Simulation summary

Fm-3m ScAs(100) on Pm-3m NiAl(110)
functional: r2SCAN+rVV10
work of separation: 1.74 J/m²
shortest distance across: 2.33 Å
contact potential: -0.57 eV

orthorhombic AgCuS (001) deposited on ε-GaSe (0001)
functional: r2SCAN+rVV10
work of separation: 0.35 J/m²
shortest distance across: 2.73 Å
interface dipole: 1.22 eV